Simulation summary

CuPdRhZr (space group #47), on the lattice of ZrRhPdAu by LDA => density of states within about 0.2 eV of the Fermi energy 0.283 states/eV per atom, mean Fermi velocity ⟨vF⟩ 3.181 10⁵ m/s
rock-salt CZr, -1% uniaxial strain along [111] by SG4 => density of states within about 0.2 eV of the Fermi energy 0.152 states/eV per atom, mean Fermi velocity ⟨vF⟩ 5.480 10⁵ m/s, energy relative to the unstrained structure 1.587 meV atom⁻¹, σ (uniaxial, tension positive) -3.884 GPa